Q: What does LDA give for InBi₈LiTe₁₄ (P2/m, No. 10)?
A: The volume is 31.5 Å³/atom.

Task: estimate the revPBE result for a neutral Pb vacancy (VPb) in PbMgO₂ (P4/nmm, No. 129) (32-atom host supercell) (remark: doubtful: the moment doesn't fit the electron count, so bands are partly filled on this k-mesh).
Answer: net spin moment of the cell 1.03 μB and largest spin moment on one atom 0.091 μB

Task: estimate the PBEsol result for the NiRuGe₄(112̄0) surface (R3̄m, No. 166) (film 8.1 angstroms in thickness).
Answer: mean distance to the nearest neighbour 2.432 Å, distance between the film's outermost nuclei 6.175 Å and shortest distance between two atoms 2.377 Å

Q: What does PBE give for a neutral Al vacancy in MgAl2 (Fd-3m) (48-atom cell)?
A: The density of states within about 0.4 eV of the Fermi level is 0.417 states/eV per atom.

Q: What does SevenNet-l3i5 (machine-learned potential) give for Pd₃CoV₃TiSi₄ (Pm, No. 6)?
A: The transverse speed of sound in a polycrystal is 2.861 km/s and the elastic Debye temperature is 399.1 K.

Task: estimate the r2SCAN result for the Tl₃Br₂I(112̄0) surface (P6̄m2, No. 187) (film 9.1 angstroms in thickness).
Answer: ionization energy 5.32 eV

Q: What does r²SCAN+rVV10 give for the B31 NiSi(100) surface (film 7.7 angstroms in thickness) (remark: doubtful: it includes the strain energy of another functional's geometry)?
A: The surface energy is 2.59 J/m2.

Task: estimate the PBE+D4 result for the CsCl-type RbBr(110) surface (film 8.6 angstroms in thickness) (remark: doubtful: it includes the strain energy of another functional's geometry).
Answer: surface energy 0.20 J/m2